First-principles data

wurtzite AlN (P63mc), Al-site Hg, charge 0, spin 1/2, about C3v symmetry, nucleus: Al with 4 N at 1.87 to 1.89 Å, 1.89 Å from the atom with the most spin, mean of 3 alike
functional: PBEsol on HSE06 geometries
remark: the isotropic part lacks core polarization
isotropic hyperfine parameter a for ²⁷Al: -14.1 MHz
²⁷Al anisotropic hyperfine constant b (A∥ = a + 2b): 0.43 MHz